Computed values

compound & symmetry & theory & calculated bandgap energy [eV] \\
\hline
Ba8In6O17 & C2/m & HSE06 hybrid DFT & 1.7 \\
La3IrAs & Cmcm & r²SCAN+rVV10 & 0.0 \\
CsNaZnH4 & P21/m & HSE06 hybrid DFT & 5.0 \\
Br5PSc4 & C2/m & HSE06 hybrid DFT & 0.0 \\
As2Ca2Sb & P4/mbm & HSE06 hybrid DFT & 0.0 \\
MnMoO8Pa2 & I-4m2 & HSE06 hybrid DFT & 3.1 \\
Br6Cs2Cu2Rb & C2/m & r²SCAN+rVV10 & 0.0 \\
Cl4InNaSn & P21/m & r²SCAN+rVV10 & 3.0 \\
AgPaRbTe3 & Cmcm & r²SCAN+rVV10 & 0.8 \\
Ce2F4Se2Sr & I4/mmm & r2SCAN meta-GGA & 0.8 \\
CaPd4Sn6 & I-42m & r2SCAN meta-GGA & 0.0 \\
WFeP8 & P-31c & HSE06 hybrid DFT & 0.0 \\